Computed values

Sr4BiTe3 (Pm-3m), S substituting for Te, 1 in 12 / HSE06 / N(E) within ~0.4 eV of EF: 0.440 states/eV per atom
L12 Pt3Ti, Li replacing Pt, 1 in 24 / HSE06 / N(E) within ~0.4 eV of EF: 0.477 states/eV per atom
AlSiY (No. 157), neutral Y monovacancy, 54-atom cell / WC / N(E) within ~0.4 eV of EF: 0.435 states/eV per atom
Y4BiAs2Se (P2/m), Zr substituting for Y (next to 3 As, 2 Bi and 1 Se), 1 in 16 / r²SCAN+SOC / N(E) within ~0.4 eV of EF: 0.300 states/eV per atom
AlNV2 (No. 194), neutral Al monovacancy, 32-atom cell / MS-B86bl / N(E) within ~0.4 eV of EF: 0.667 states/eV per atom
Sr3TaTi2O9 (P-3m1), neutral O vacancy (next to 2 Ti), 30-atom cell / HSE06 / N(E) within ~0.4 eV of EF: 0.204 states/eV per atom
Cu8In3Mg (No. 156), neutral In monovacancy (next to 12 Cu, 3 In and 1 Mg), 36-atom cell / PBEsol / N(E) within ~0.4 eV of EF: 0.330 states/eV per atom
Co2HfSi2 (No. 139), Mn replacing Co, 1 in 10 / mBEEF / N(E) within ~0.4 eV of EF: 0.466 states/eV per atom
AgAlAuY (No. 216), neutral antisite Ag on the Al sublattice, 32-atom cell / TPSS / N(E) within ~0.4 eV of EF: 0.419 states/eV per atom
AuPtTi6 (No. 200), neutral antisite Ti on the Au sublattice, 32-atom cell / r²SCAN+rVV10 / N(E) within ~0.4 eV of EF: 1.206 states/eV per atom
Ag2Ni10Sb3Zn (No. 99), middle pair / r²SCAN / N(E) within ~0.4 eV of EF: 0.632 states/eV per atom / pair interaction energy E_int (negative values indicate attraction): -1.006 eV
Ti2Ni3Cu3 (R32), neutral Ni-on-Cu antisite, 32-atom cell / LDA / N(E) within ~0.4 eV of EF: 0.513 states/eV per atom